With PBEsol, we obtain for Ti2V2Ir (I4/mmm) a formation enthalpy of -0.45 eV per atom.
With HSE06, we obtain for triclinic LuSc2CuO6 (P-1, no. 2) a formation enthalpy of -2.86 eV per atom.
With HSE06, we obtain for monoclinic La4PdPSeS (P2/m, no. 10) a formation enthalpy of -1.79 eV per atom.
Calculations on monoclinic Sn3Te2S2 (C2/m, no. 12) with r²SCAN (remark: doubtful: it includes the strain energy of another functional's geometry) yield a formation enthalpy of -0.31 eV per atom.
With SCAN, we obtain for monoclinic ordered CdSn0.5Ge0.5PAs (C2, no. 5) (remark: doubtful: it includes the strain energy of another functional's geometry) a formation enthalpy of -0.12 eV per atom.
With PBEsol, we obtain for tetragonal ordered PbS0.25Te0.125Se0.625 (I4/mmm, no. 139) a formation enthalpy of -0.50 eV per atom.
With HSE06, we obtain for cubic ordered Ba0.5Sr0.5Ta0.5Nb0.5O3 (F-43m, no. 216) (remark: doubtful: it includes the strain energy of another functional's geometry) a formation enthalpy of -2.90 eV per atom.
Calculations on orthorhombic ordered Zn0.75Cd0.25Se (Amm2, no. 38) with vdW-DF-cx yield a formation enthalpy of -0.53 eV per atom.
With r2SCAN+rVV10, we obtain for TiAg2Al (P4/mmm) (remark: doubtful: it includes the strain energy of another functional's geometry) a formation enthalpy of -0.03 eV per atom.
Calculations on Cs2ZnSnTeSe3 (Cm) with PET-OMat-S (machine-learned potential) yield a formation enthalpy of -0.79 eV per atom.
Calculations on tetragonal Cs2InBr5 (P4/mmm, no. 123) with PET-MAD-S 1.6 (machine-learned potential) yield a formation enthalpy of -1.71 eV per atom.
With r²SCAN, we obtain for tetragonal Zr4NbC5 (I4/mmm, no. 139) a formation enthalpy of -0.99 eV per atom.
Calculations on monoclinic K2Li2HfSe4 (C2/m, no. 12) with OFR2 (remark: doubtful: it includes the strain energy of another functional's geometry) yield a formation enthalpy of -1.40 eV per atom.
Calculations on a freestanding sheet of hexagonal TiTe2 (P63mc, no. 186) (layer count 1) with vdW-DF-cx (remark: doubtful: it includes the strain energy of another functional's geometry) yield a formation enthalpy of -0.60 eV per atom.
With r2SCAN+rVV10, we obtain for monoclinic CdSnAt4 (P21/m, no. 11) a formation enthalpy of -0.70 eV per atom.
With r²SCAN, we obtain for tetragonal Co3Pt (I4/mmm, no. 139) (remark: doubtful: it includes the strain energy of another functional's geometry) a formation enthalpy of -0.09 eV per atom.
With LDA, we obtain for cubic ordered Nb3Al0.5Ga0.5 (Pm-3, no. 200) (remark: doubtful: it includes the strain energy of another functional's geometry) a formation enthalpy of -0.18 eV per atom.
With MACE-MPA-0+D3(BJ) (machine-learned potential), we obtain for triclinic CaMgP2TeSe5 (P1, no. 1) a formation enthalpy of -0.71 eV per atom.
Calculations on hexagonal NbMo2N3 (P6322, no. 182) with r²SCAN yield a formation enthalpy of -0.72 eV per atom.
Calculations on monoclinic MnNi4Si4Ge2 (C2, no. 5) with LDA (remark: doubtful: it includes the strain energy of another functional's geometry) yield a formation enthalpy of -0.19 eV per atom.
Calculations on tetragonal Mo3Cr (P4/mmm, no. 123) with HSE06 (remark: doubtful: it includes the strain energy of another functional's geometry) yield a formation enthalpy of 0.31 eV per atom.
With r2SCAN+D3(BJ), we obtain for a sheet of Ni2SnTe2 (P63/mmc) (1 layer) a formation enthalpy of -0.20 eV per atom.
With PBEsol, we obtain for orthorhombic Zn2HfO4 (Pbam, no. 55) a formation enthalpy of -2.33 eV per atom.
Calculations on trigonal SrOs2O6 (P-31m, no. 162) with r²SCAN yield a formation enthalpy of -1.57 eV per atom.
With PBEsol, we obtain for hexagonal NaBa3Ru2O9 (P63/mmc, no. 194) (remark: not the ground state) a formation enthalpy of -1.94 eV per atom.
Calculations on orthorhombic Sc3RhNi2Si3 (Amm2, no. 38) with r²SCAN yield a formation enthalpy of -0.94 eV per atom.
With MACE-MPA-0 (machine-learned potential), we obtain for orthorhombic SrSc2O4 (Cmcm, no. 63) a formation enthalpy of -3.47 eV per atom.
Calculations on tetragonal Cs2YbBr4 (I4/mmm, no. 139) with PBEsol yield a formation enthalpy of -2.11 eV per atom.
With PET-OMat-S (machine-learned potential), we obtain for trigonal SrAg2Te2 (P-3m1, no. 164) a formation enthalpy of -0.75 eV per atom.
Calculations on SrCaZnS3 (Cmcm) with SevenNet-0 (machine-learned potential) yield a formation enthalpy of -1.65 eV per atom.
With PET-OMat-S (machine-learned potential), we obtain for Mo3Al2C (P4132) a formation enthalpy of -0.19 eV per atom.
With r²SCAN, we obtain for Hf2Ta3Sb4 (Cm) a formation enthalpy of -0.26 eV per atom.